Simulation summary

1. non-crystalline HfO2 with 6.7 surface OH groups per square nanometer, reaction HfCl4 → HfCl3* + Cl* at a full inhibitor layer of CF3C2H4SH (bound by CF3C2H4SH + OH* → C3H4SF3* + H2O; 3.3 per nm²), at a gas pressure of 10 Pa, in a 1.19 nm² simulation cell: transition-state theory on optB88-vdW//r²SCAN+rVV10 (remark: not checked against measurements; from a constrained structure, not a true saddle; one patch of a glass that a learned potential made; the top may be a constrained point on the way into the layer; with estimated vibrations) log10 of the rate constant of the reaction from the adsorbed state in s⁻¹ (250 °C) 5.3